Calculated properties

With DFT-r2SCAN, we obtain for a neutral missing indium atom (v_In) in CsCl-type InRh (indium-rich environment) an E_f (unrelaxed) of 1.85 eV and a change in total magnetization of 0.0 μ_B.

With DFT-HSE06, we obtain for a hydrogen interstitial defect complexed with yttrium substituting for zirconium (H_i–Y_Zr) in zircon (O4SiZr) a metastable acceptor level (−/0) above Ev of 6.04 eV, a metastable acceptor level (−/0) below Ec of 0.41 eV, a metastable double acceptor level (2−/−) above Ev of 4.10 eV and a metastable double acceptor level (2−/−) below Ec of 2.35 eV.

With DFT-r2SCAN, we obtain for the (001) surface of AgCuCdSiSe4 in I-4 (ending in Ag (out of AgCu) over 2 Se, from the bulk band edges) an electron affinity of 4.16 eV.

Calculations on F on Se's site in Rb4Th2(P2Se6)3 in P-1 (site 2i at 0.27 0.03 0.98) with DFT-HSE06 yield a transition level (−/+) above Ev of 1.42 eV and a transition level (−/+) below Ec of 0.92 eV.